DFT results

crystal	system	method	remark	+2/+1 trap level above the valence band edge of amorphous Al$_{2}$O$_{3}$ [eV]	(+2/+1) charge transition level below the CBM of amorphous Al$_{2}$O$_{3}$ [eV]	+2/+1 trap level above the valence band edge of amorphous SiO$_{2}$ [eV]	(+2/+1) charge transition level below the CBM of amorphous SiO$_{2}$ [eV]
oxygen vacancy near the a-Al$_{2}$O$_{3}$/a-SiO$_{2}$ interface	interface 1, depth 1.2 Å into a-Al$_{2}$O$_{3}$, 3 aluminum neighbors	HSE06 hybrid DFT	one site in one model; a metastable level; a nearby site is lower; a lower state of another sort isn't counted; includes a wider rearrangement of the stack; a lower structure may be missing; this method missed its lab check	3.81	1.63	4.33	3.14